First-principles data

When interstitial O at the Σ11 (113)[1-10] symmetric tilt grain boundary in fluorite CoSi2 (1.07 solute atoms per nm²) is calculated with r2SCAN (remark: not checked against measurements), the ΔE_seg, most stable site, referenced to the like site in bulk CoSi₂ (negative for binding) is -1.16 eV.